Calculated properties

PBEsol gives ordered Sn0.5Si0.5O2 (C222_1, no. 20) ((001) biaxial strain, ε = +2%) an average electron effective mass of 0.55 m₀.

PBEsol gives AlInGa2O6 (P-3m1, no. 164) an average electron effective mass of 0.24 m₀.

AM05 gives Cd4SSe2Te (Cm, no. 8) (-3% uniaxial deformation along [010], cell otherwise fixed) an average electron effective mass of 0.07 m₀.

AM05 predicts that InAuS3 (Cc, no. 9) ((001) biaxial strain, ε = +0.75%) has an average electron effective mass of 0.74 m₀.

PBEsol gives GaCu2InO4 (C2/m) an average electron effective mass of 0.46 m₀.

LDA+U gives Pb2ZrTiO6 (P4/mmm) (remark: doubtful) an average electron effective mass of 0.89 m₀.

PBE+D3(BJ) predicts that CdBiO2Cl (P21/m) (+1% uniaxial strain along [001], other dimensions held) has an average electron effective mass of 0.68 m₀.

PBE+rVV10L gives Sr2PbTiO6 (P4mm) an average electron effective mass of 0.32 m₀.

PBEsol gives BaSrTiZrO6 (F-43m, no. 216) an average electron effective mass of 0.58 m₀.

r²SCAN gives LuBiAl2O6 (P4/mmm, no. 123) an average electron effective mass of 0.36 m₀.

PBE gives Mg4CdZnAs4 (Pm, no. 6) ((100) biaxial strain, ε = -1.5%) an average electron effective mass of 0.21 m₀.

WC gives Pb3ZnSe4 (P3m1, no. 156) an average electron effective mass of 0.43 m₀.

PBE+D3(BJ) gives H2Sb2ZrO6 (P-3m1, no. 164) an average electron effective mass of 0.64 m₀.

revPBE predicts that CdZnTiSe4 (I-4, no. 82) (remark: doubtful) has an average electron effective mass of 0.88 m₀.

PBE predicts that BaSrTi2O6 (P4/mmm, no. 123) ((001) biaxial strain, ε = +1.5%) has an average electron effective mass of 0.61 m₀.

PBEsol predicts that Ga2AlAs3 (Imm2, no. 44) ((001) biaxial strain, ε = +3%) has an average electron effective mass of 0.04 m₀.